Lu2GeTe4 (space group Fd-3m) was studied in r²SCAN+rVV10, where its total magnetic moment per atom equals 0.00 Bohr magnetons per atom.
Within HSE06 hybrid DFT, YBi(BO3)2 (space group R32) is found to have a theoretical bandgap energy of 5.14 eV.
Within r2SCAN meta-GGA, HB4O5F3 (space group Pc) is found to have a mass density of 2.64 g/cm³, a formation energy ΔE_cp relative to the most competing phases of 24 meV atom⁻¹ and a crystal binding energy relative to isolated atoms of 5.90 eV per atom.
Within r²SCAN+rVV10, scheelite-type PbMoO4 is found to have a G-modulus of 27.8 GPa and a Young's modulus (Y) of 74.7 GPa. When it is measured, the shear modulus is 24 GPa and the Young's modulus is 66 GPa.
Within DFT (PBE), hafnium nitride (Hf4N5) (space group C2/m) is found to have a mass density of 11.19 g/cm³, a formation energy ΔE_cp relative to the most competing phases of -32 meV atom⁻¹, a crystal binding energy relative to isolated atoms of 7.41 eV per atom and a total DOS at the Fermi energy of 0.18 per eV per atom.
barium silver mercury oxide (BaAg2Hg2O4) (space group P4/nbm) was studied in r2SCAN meta-GGA, where its Tr(κ_L)/3 of the isotopically pure material at 300 K (BTE, r2SCAN functional) equals 1.41 W/(m K) and its 4-phonon to total scattering rate ratio for heat-carrying modes (phonon BTE, r2SCAN, 300 K) equals 16 %.
Within DFT (PBEsol), D022 TiAl3 is found to have a bulk resistivity at room temperature of 9.9 micro-ohm cm. Measurements on TiAl3 (I4/mmm) find a resistivity of 20 μΩ cm (film, approximate value).
LiNiGa2 (space group Fm-3m) was studied in r2SCAN meta-GGA, where its phonon-limited resistivity at 300 K along the most conductive direction (r2SCAN) equals 7.17 micro-ohm cm, its ratio of the largest to the smallest principal resistivity calculated with r2SCAN equals 1, its r2SCAN electron-phonon resistivity at 77 K in the Ziman approximation equals 1.13 micro-ohm cm, its temperature coefficient of the phonon-limited resistivity at 300 K in r2SCAN equals 0.37 % per K, its Drude mean free time of electrons at 300 K from the r2SCAN functional equals 13.0 fs and its unscreened plasma frequency ω_p from the r²SCAN functional equals 7.26 eV.
Pr3Ga5O12 garnet was studied in DFT (PBEsol), where its f → unoccupied band transition energy within Hubbard-I equals 4.7 eV.
Within r²SCAN+rVV10, MnGeTe2 (space group Pm) is found to have a cell volume per atom of 25.3 A^3/atom.
Within r²SCAN with independent particles and HSE06's gap, where absorption reaches 1 per μm, RbSb(BF4)F3 (space group P213) (gap: HSE06, wavelength: 193, thickness: 500) (remark: by direct transitions alone, 0.06 eV above the indirect gap) is found to have a photon energy at which the absorption coefficient reaches 1 μm⁻¹ of 7.55 eV.
Within r2SCAN meta-GGA, calcium zinc phosphide (Ca2ZnP2) (space group Cmc21) is found to have an ε_∞ of 8.39, a frequency of the softest optical mode at the Brillouin-zone center of 98 cm⁻¹ and a frequency of the highest optical mode at the Γ point (LO–TO splitting included) of 353 cm⁻¹.